First-principles data

layered hexagonal (held flat) AlN with Gd on 8.33% of the cation sites, clamped to the wurtzite phase's (0001) plane at -3% biaxial strain, one quasi-random Al44Gd4N48 cell; DFT-LDA (remark: not checked against measurements); total energy relative to the wurtzite-structure film 639.6 meV per formula unit
Sc-doped layered hexagonal GaN (41.7% of cation sites, layers held flat), on a wurtzite-phase (0001) template at -2% epitaxial strain, single quasirandom Ga$_{28}$Sc$_{20}$N$_{48}$ supercell; HSE06 on r2SCAN+rVV10 geometries (remark: not checked against measurements); total energy relative to the wurtzite-structure film 396.3 meV per formula unit
La-doped layered hexagonal AlN (16.7% of cation sites, layers held flat), on a wurtzite-phase (0001) template at +2% epitaxial strain, single quasirandom Al$_{40}$La$_{8}$N$_{48}$ supercell; DFT (PBEsol) (remark: not checked against measurements); total energy relative to the wurtzite-structure film 316.3 meV per formula unit
La-doped layered hexagonal AlN (8.33% of cation sites, layers held flat), on a wurtzite-phase (0001) template at 0% epitaxial strain, single quasirandom Al$_{44}$La$_{4}$N$_{48}$ supercell; DFT (PBEsol) (remark: not checked against measurements); total energy relative to the wurtzite-structure film 408.4 meV per formula unit
Sc-doped layered hexagonal GaN (8.33% of cation sites, layers held flat), on a wurtzite-phase (0001) template at -3% epitaxial strain, single quasirandom Ga$_{44}$Sc$_{4}$N$_{48}$ supercell; DFT-LDA (remark: not checked against measurements); total energy relative to the wurtzite-structure film 653.6 meV per formula unit
Ga-doped layered hexagonal Al$_{0.75}$Sc$_{0.25}$N (16.7% of cation sites, layers held flat), on a wurtzite-phase (0001) template at -1% epitaxial strain, single quasirandom Al$_{28}$Sc$_{12}$Ga$_{8}$N$_{48}$ supercell; r2SCAN meta-GGA (remark: not checked against measurements); total energy relative to the wurtzite-structure film 410.0 meV per formula unit
La-doped layered hexagonal GaN (8.33% of cation sites, layers held flat), on a wurtzite-phase (0001) template at -2% epitaxial strain, single quasirandom Ga$_{44}$La$_{4}$N$_{48}$ supercell; r2SCAN meta-GGA (remark: not checked against measurements); total energy relative to the wurtzite-structure film 526.5 meV per formula unit
Sc-doped layered hexagonal GaN (50% of cation sites, layers held flat), on a wurtzite-phase (0001) template at -3% epitaxial strain, single quasirandom Ga$_{24}$Sc$_{24}$N$_{48}$ supercell; r2SCAN+rVV10 (remark: not checked against measurements); total energy relative to the wurtzite-structure film 365.5 meV per formula unit